Computed values

Task: estimate the r²SCAN result for a neutral vacancy on the Sn sublattice (next to 3 Ge and 1 Si) in Sn3Ge5Si4 in P3m1 (36 atoms per supercell).
Answer: mean outward shift of the defect site's first shell of neighbours -0.736 Å and largest shift of a host atom 2.582 Å

Q: What does revPBE give for InGaNAs in P3m1?
A: The density of states within about 0.4 eV of the Fermi level is 0.274 states/eV per atom.